r2SCAN with spin-orbit coupling, self-consistent predicts that Zr3Fe8Cu intermetallic (R3m) has a self-consistent anisotropy constant K in r2SCAN of -0.15 MJ/m³ and a self-consistent anisotropy energy per magnetic atom in r2SCAN of -0.019 meV.

r2SCAN gives the (33-1) surface of Al2TeS2 (Cc) a surface energy of 0.35 J/m².

r2SCAN gives the calcium cerium hydride Ca2Ce2H9 (I4/mmm) a volume of 12.6 Å³ per atom.

r2SCAN predicts that the (10-2) surface of Fe2Al9 (P21/c) has a surface energy of 1.44 J/m².

r2SCAN predicts that orthorhombic silicon(IV) sulfide (Ibam) has a magnetic moment of 0.00 μB per atom.

r2SCAN+rVV10 gives the sodium cerium selenide NaCeSe2 (R-3m) a shear modulus of 24 GPa and a Young's modulus of 60 GPa.

r2SCAN gives the cobalt vanadium selenide CoV2Se4 (C2/m) a shear modulus of 44 GPa and a Young's modulus of 109 GPa.

r2SCAN+rVV10 gives LuAsP4 (P21/m) a volume of 20.1 Å³ per atom.

HSE06 predicts that Al4As3P (P-43m) has a theoretical band gap of 2.00 eV.

r2SCAN predicts that HfVSi (I4/mmm) has a density of 8.95 g/cm³, an energy above competing phases of 18 meV/atom, a cohesive energy of 6.00 eV/atom and a states at Fermi level of 0.41 per eV per atom.

r2SCAN predicts that calcium diazide (Ca(N3)2) (Fddd) has a bulk modulus of 52 GPa. In the lab, Ca(N3)2 (Fddd) shows a bulk modulus of 31 GPa.

r2SCAN+U predicts that La7Mo7O30 (R-3) has a density of 6.09 g/cm³ and an energy above competing phases of 1 meV/atom.

PBEsol+DMFT at 600 K with a fixed double counting, paramagnetic gives the titanium tantalum telluride TiTaTe4 (P-3m1) a paramagnet's gap by DMFT of 0.0 eV, a mass enhancement by DMFT of 1.10, an electronic heat capacity coefficient γ by DMFT, per formula unit of 10.2 mJ/(mol K²), a largest instantaneous local moment along one axis by DMFT of 1.54 μB and a paramagnet's largest lasting local moment along one axis by DMFT of 0.10 μB.

HSE06 predicts that chalcopyrite BeSnAs2 has a theoretical least direct gap of 1.54 eV.

r2SCAN gives the magnesium titanium nitride MgTi3N4 (Cmmm) a bulk modulus of 261 GPa.

AFQMC on cohesion (against r2SCAN) gives SrTiN2 (P4/nmm) a correction by AFQMC to the cohesive energy of -0.16 eV per atom.

r2SCAN+rVV10 predicts that AcN (P63mc) has a theoretical band gap of 0.24 eV.

DD-r2SCANH with spin-orbit coupling predicts that strontium tellurate (SrTeO4) (Pbcn) has a theoretical band gap of 6.15 eV.

r2SCAN+rVV10 predicts that beta-divanadium pentoxide has a density of 3.87 g/cm³, an energy above competing phases of 16 meV/atom and a cohesive energy of 5.94 eV/atom. In the lab, V2O5 (Pmmn) shows a density of 3.357 g/cm³ and a cohesive energy of 5.56 eV per atom.

r2SCAN gives the (001) surface of TiGa2 intermetallic (I41/amd) a work function of 4.11 eV.

r2SCAN predicts that the (101) surface of SrPdIn3 intermetallic (I4mm) has a surface energy of 0.79 J/m².

HSE06 predicts that Au2I3Cl (P-1) has a theoretical band gap of 0.76 eV.

isotropic Eliashberg theory in r2SCAN predicts that Nb6PdPt intermetallic (Pm-3) has a superconducting temperature by isotropic Eliashberg theory in r2SCAN of 12.1 K.

r2SCAN predicts that the (211) surface of AuBe5-type ZrNi5 (F-43m) has a surface energy of 2.43 J/m².